First-principles data

tetragonal BeSi₂P₂ (No. 141) was studied in r2SCAN, where its computed band gap equals 0.89 eV. tetragonal BaPbCl₄ (No. 141) was studied in HSE06, where its computed band gap equals 5.06 eV. beta-Ge3N4 (P63/m) was studied in HSE06, where its computed band gap equals 3.70 eV. Within G0W0 with spin-orbit coupling, monoclinic calcium iodate (Ca(IO₃)₂) (No. 4) is found to have a computed band gap of 6.30 eV.